Simulation summary

With hybrid DFT (HSE06), we obtain for the (10-10) surface of La2PdAl6 in P-3m1 (10.5 Å film) a work function φ of 3.02 eV.
Calculations on the (001) facet of orthorhombic Mg1 Ni1 O3 in Pnma, #62 (7.3-Å-thick slab) with DFT (LDA) yield a work function φ of 6.35 eV.
With DFT (PBEsol), we obtain for the (100) facet of tetragonal Pd1 Sr2 in I4/mcm, #140 (3.7-Å-thick slab) a work function φ of 2.46 eV.
With DFT (r2SCAN), we obtain for a (110)-cut slab of Cu4 Ni1 (~8 Å thick ({210} of the parent cubic lattice), outermost Cu replaced by Ru) a work function φ of 4.06 eV.
Calculations on a 2D sheet of Hf5 Se6 Te4 with DFT (PBEsol) yield a work function φ of 4.91 eV.
Calculations on the (110) facet of tetragonal In5 Ti1 Zr4 in P4/mmm, #123 (8.7-Å-thick slab) with DFT (PBEsol) yield a work function φ of 3.96 eV.
Calculations on the (100) facet of tetragonal Cu1 Rh1 Ti6 in I4/mmm, #139 (10.6-Å-thick slab) with BEEF-vdW yield a work function φ of 4.15 eV.
With HISS+SOC, we obtain for a (110)-cut slab of Nb1 Pd3 Zr4 (approximately 7 Å thick, with Pt on the outermost Pd sites) a work function φ of 4.07 eV.
With DFT (LDA), we obtain for the (001) facet of monoclinic B3 V1 in C2/m, #12 (11.0-Å-thick slab) a work function φ of 4.65 eV.
Calculations on the (100) facet of monoclinic Ag2 Au6 Zn3 in C2/m, #12 (13.9-Å-thick slab) with r2SCAN+SOC yield a work function φ of 4.69 eV.
With DFT (PBEsol), we obtain for the (110) facet of monoclinic Hf1 Mo8 Nb2 in C2/m, #12 (9.3-Å-thick slab) a work function φ of 3.86 eV.
Calculations on the (010) facet of monoclinic Hf5 N6 Y1 in C2/m, #12 (9.6-Å-thick slab) with r2SCAN+SOC yield a work function φ of 3.37 eV.